First-principles data

## CsRb3Bi2O5 (cesium rubidium bismuth oxide) (space group Cm)
r²SCAN results
energy spacing of the two uppermost valence bands: 0.12 eV

## La17Al4Ge9N33 (space group F-43m)
r²SCAN results
energy spacing of the two uppermost valence bands: 0.04 eV